compound & system & functional & remark & result \\
\hline
Se in place of Si at the interface of C54-TiSi2(010) on Si(001) & 1.35×10¹⁴ per cm² & HSE06 & the contact is strongly strained; an idealized interface; the same calculation in r2SCAN failed its lab check & solute segregation energy ΔE_seg referenced to a bulk-like site in Si -2.38 eV; E_seg (bulk C54-TiSi2 → interface) -0.71 eV; energy cost of moving the dopant from bulk silicon into bulk C54-phase TiSi2 -1.67 eV \\
interface between crystalline Ti3HfN4 and HfSiO4, with 2 O/nm² at the interface & - & r2SCAN with HSE06 band edges & a learned potential made the glass; doubtful & barrier height ΦBp 3.817 eV \\